{"formula": "CGaLaTi2", "sg": "No. 123", "xc": "WC", "remark": "doubtful: it includes the strain energy of another functional's geometry", "enthalpy of formation [eV per atom]": -0.2}
{"formula": "ordered Sr0.8Ba0.2O", "sg": "No. 139", "xc": "MACE-MPA-0 (machine-learned potential)", "enthalpy of formation [eV per atom]": -2.8}
{"formula": "SnZr", "sg": "No. 123", "xc": "LDA", "enthalpy of formation [eV per atom]": -0.5}
{"formula": "Al4CuPd3Zr4", "sg": "No. 10", "xc": "optB88-vdW", "remark": "doubtful: it includes the strain energy of another functional's geometry", "enthalpy of formation [eV per atom]": -0.6}